Computed values

RbKSi2H6 in R-3m | r2SCAN+U ΔSCF estimate | estimated depth of Eu²⁺'s 5d level below the conduction band: 1.39 eV
Ca2SiS4 in Pnma | r2SCAN+U, at the ground state's structure | estimated depth of Eu²⁺'s 5d level below the conduction band: 0.61 eV
Rb2SiF6 in Fm-3m | r2SCAN+U, at the ground state's structure | estimated depth of Eu²⁺'s 5d level below the conduction band: 0.81 eV
demartinite (potassium hexafluorosilicate) | r2SCAN+U, at the ground state's structure | estimated depth of Eu²⁺'s 5d level below the conduction band: 1.24 eV
monoclinic KYSiS$_{4}$ in P2$_{1}$ | r2SCAN+U, at the ground state's structure | estimated depth of Eu²⁺'s 5d level below the conduction band: 0.77 eV
rhombohedral SrSiF$_{6}$ (strontium hexafluorosilicate) in R$\bar{3}$m | r2SCAN+U, at the ground state's structure | estimated depth of Eu²⁺'s 5d level below the conduction band: 0.94 eV
orthorhombic Ca(N$_{3}$)$_{2}$ (calcium azide) in Fddd | r2SCAN+U, at the ground state's structure | estimated depth of Eu²⁺'s 5d level below the conduction band: 0.44 eV
monoclinic Sr$_{6}$Mg$_{7}$H$_{26}$ in C2/m | r2SCAN+U, at the ground state's structure | estimated depth of Eu²⁺'s 5d level below the conduction band: 0.66 eV
orthorhombic K$_{4}$NaAlS$_{4}$ in I222 | r2SCAN+U, at the ground state's structure | estimated depth of Eu²⁺'s 5d level below the conduction band: 0.84 eV
orthorhombic CaCN$_{2}$ (calcium cyanamide) in Pnma | r2SCAN+U, at the ground state's structure | estimated depth of Eu²⁺'s 5d level below the conduction band: 0.85 eV
orthorhombic CsBaBr$_{3}$ in Pnma | r2SCAN+U, at the ground state's structure | estimated depth of Eu²⁺'s 5d level below the conduction band: 0.84 eV
matlockite-type barium fluorobromide in P4/nmm | r2SCAN+U, at the ground state's structure | estimated depth of Eu²⁺'s 5d level below the conduction band: 0.17 eV